Calculated properties

Calculations on amorphous Ni$_{60}$Nb$_{40}$ with one Ni atom replaced by Bi (avg. over sites) with DFT-r2SCAN (remark: this method missed its lab check; a learned potential made the glass; only 1 site gave a value; sites were chosen for an easy hop of the host's atom) yield a vacancy-hop activation energy relative to Ni self-diffusion (migration barrier difference minus binding energy) of -0.61 eV.